With PET-OMat-S (machine-learned potential), we obtain for NbCu in P-6m2 an elastic stiffness coefficient c11 of 156.5 GPa, an elastic stiffness coefficient c12 of 200.2 GPa, an elastic stiffness coefficient c13 of 82.21 GPa, an elastic stiffness coefficient c33 of 239.6 GPa and an elastic stiffness coefficient c44 of 47.47 GPa.